Simulation summary

We ran PET-OMAD-S (machine-learned potential) on trigonal magnesium phosphide(0001) surface [P$\bar{3}$m1] (film 13.0 angstroms in thickness) and found that its surface formation energy is 0.7 J m⁻².
We ran DFT (PBE) on the (001) surface of CuS2 [Pa-3] (8.6 Å film) (remark: doubtful: it includes the strain energy of another functional's geometry) and found that its surface formation energy is 0.1 J m⁻².
We ran PET-OMat-S (machine-learned potential) on rhombohedral ordered W$_{0.8}$Mo$_{0.2}$(0001) surface [R$\bar{3}$m] (film 4.6 angstroms in thickness) and found that its surface formation energy is 3.5 J m⁻².
We ran PET-OMat-S (machine-learned potential) on tetragonal zirconium orthosilicate(100) surface [I$\bar{4}$m2] (film 9.3 angstroms in thickness) and found that its surface formation energy is 0.7 J m⁻².
When wurtzite aluminum nitride(10$\bar{1}$0) surface [P6$_{3}$mc] (film 13.6 angstroms in thickness) is calculated with PET-OMAD-S (machine-learned potential), the surface formation energy is 2.3 J m⁻².
We ran DFT (r2SCAN) on monoclinic Ta$_{2}$NbTe$_{6}$(010) surface [C2/m] (film 5.4 angstroms in thickness) (remark: doubtful: it includes the strain energy of another functional's geometry) and found that its surface formation energy is 0.5 J m⁻².
We ran PET-MAD-S 1.6 (machine-learned potential) on beta-tin(II) telluride(001) surface (film 18.9 angstroms in thickness) and found that its surface formation energy is 0.2 J m⁻².
When cubic TiRuAgAl(110) surface [F$\bar{4}$3m] (film 8.9 angstroms in thickness) is calculated with PET-OMAD-S (machine-learned potential), the surface formation energy is 1.6 J m⁻².
We ran PET-OMat-S (machine-learned potential) on the (11-20) surface of WC-type VN [P-6m2] (9.5 Å film) and found that its surface formation energy is 3.1 J m⁻².
We ran MACE-MPA-0 (machine-learned potential) on the (010) surface of PdNiGe2 [P21/m] (7.1 Å film) and found that its surface formation energy is 1.1 J m⁻².
We ran MACE-MPA-0 (machine-learned potential) on hexagonal MgAu$_{2}$Al(10$\bar{1}$0) surface [P6$_{3}$/mmc] (film 3.8 angstroms in thickness) and found that its surface formation energy is 1.1 J m⁻².
We ran DFT (PBE) on the (110) surface of CuAl3 [P4/mmm] (3.9 Å film) (remark: doubtful: it includes the strain energy of another functional's geometry) and found that its surface formation energy is 1.1 J m⁻².
When cubic Ta$_{3}$Ti(110) surface [Fm$\bar{3}$m] (film 7.0 angstroms in thickness) is calculated with EAM (force field), the surface formation energy is 1.8 J m⁻².
We ran DFT (PBE) on trigonal ordered Ga$_{0.5}$Al$_{0.5}$P(11$\bar{2}$0) surface [P3m1] (film 7.7 angstroms in thickness) and found that its surface formation energy is 0.7 J m⁻².
We ran PET-MAD-S 1.6 (machine-learned potential) on the (100) surface of tetragonal WO3 [P4/ncc] (13.2 Å film) and found that its surface formation energy is 0.9 J m⁻².
When AuCd-type MoPt(001) surface (film 19.7 angstroms in thickness) is calculated with PET-OMat-S (machine-learned potential), the surface formation energy is 2.0 J m⁻².
We ran DFT (PBEsol) on monoclinic IrAl$_{3}$(010) surface [C2/m] (film 4.4 angstroms in thickness) and found that its surface formation energy is 1.8 J m⁻².
When trigonal ordered In$_{0.5}$Ga$_{0.5}$Bi(11$\bar{2}$0) surface [P3m1] (film 6.9 angstroms in thickness) is calculated with DFT (PBEsol), the surface formation energy is 0.3 J m⁻².
When the (110) surface of chalcopyrite AgGaSe2 [I-42d] (4.2 Å film) is calculated with DFT (PBEsol), the surface formation energy is 0.3 J m⁻².
We ran MACE-MPA-0 (machine-learned potential) on the (001) surface of CoPdGe2 [P21] (4.9 Å film) and found that its surface formation energy is 0.8 J m⁻².
When hexagonal tungsten disilicide(0001) surface (film 4.4 angstroms in thickness) is calculated with MS2 (remark: doubtful: it includes the strain energy of another functional's geometry), the surface formation energy is 2.4 J m⁻².
When tetragonal PbSn$_{4}$SeTe$_{4}$(110) surface [I4mm] (film 9.6 angstroms in thickness) is calculated with DFT (PBE), the surface formation energy is 0.1 J m⁻².
When 4H-elemental silver(0001) surface (film 11.7 angstroms in thickness) is calculated with revPBE (remark: doubtful: it includes the strain energy of another functional's geometry), the surface formation energy is 0.6 J m⁻². In experiments on Ag (Fm-3m), the mean surface energy is 1.13 J/m² (solid-vapor).
When orthorhombic copper germanium selenide(010) surface [Imm2] (film 5.9 angstroms in thickness) is calculated with PET-MAD-S 1.6 (machine-learned potential), the surface formation energy is 0.3 J m⁻².